Computed values

Task: estimate the rev-vdW-DF2 result for Ni$_{2}$Cu$_{3}$Co$_{3}$ (P2/m).
Answer: average DOS within approximately ±0.4 eV of the Fermi level 1.166 states/eV per atom, spin polarization near E$_{F}$ -64.39 % and largest local spin magnetic moment μ$_{spin}$ 1.619 Bohr magnetons

Q: What does mBEEF give for MnZr$_{5}$Sb$_{3}$ (P6$_{3}$/mcm)?
A: The average DOS within approximately ±0.4 eV of the Fermi level is 0.713 states/eV per atom, the spin polarization near E$_{F}$ is -13.36 % and the largest local spin magnetic moment μ$_{spin}$ is 3.493 Bohr magnetons.

Q: What does r2SCAN+SOC give for AuHf$_{4}$GeN$_{2}$ (P-6m2)?
A: The average DOS within approximately ±0.4 eV of the Fermi level is 0.366 states/eV per atom.

Q: What does r2SCAN give for the point defect V$_{\mathrm{Ti}}^{×}$ (5-fold site) in Ti$_{4}$N$_{3}$ (I4/mmm) (35-site supercell)?
A: The average DOS within approximately ±0.4 eV of the Fermi level is 0.557 states/eV per atom.

Q: What does LDA give for the point defect Pt$_{\mathrm{Co}}$ in RuCoSrGe$_{2}$ (I-4m2) (site fraction 1/5)?
A: The average DOS within approximately ±0.4 eV of the Fermi level is 0.481 states/eV per atom.

Task: estimate the mBEEF result for the point defect Te$_{\mathrm{Ti}}^{×}$ (9-fold site) in Ti$_{3}$Te$_{2}$ (I4/mmm) (45-site supercell).
Answer: average DOS within approximately ±0.4 eV of the Fermi level 0.721 states/eV per atom

Task: estimate the vdW-DF3-opt1 result for the point defect Au$_{\mathrm{Pd}}$ in Sn$_{4}$PdPtCa$_{2}$ (Amm2) (site fraction 1/4).
Answer: average DOS within approximately ±0.4 eV of the Fermi level 0.349 states/eV per atom

Q: What does LDA give for the point defect Mo$_{\mathrm{Al}}$ in 211 MAX phase AlV$_{2}$C (site fraction 1/8)?
A: The average DOS within approximately ±0.4 eV of the Fermi level is 0.586 states/eV per atom.